First-principles data

Crystal  Symmetry  Case  Method  Electronic density of states near the Fermi level (within about 0.4 eV) [states/eV per atom]
Co3Sn7  Im-3m  neutral Sn vacancy (7-fold site), 40-atom cell  HSE12  0.309
Zr3Ru4Ga  R-3m  indium dopant on a gallium site (In_Ga), 1 in 4  PBEsol  0.405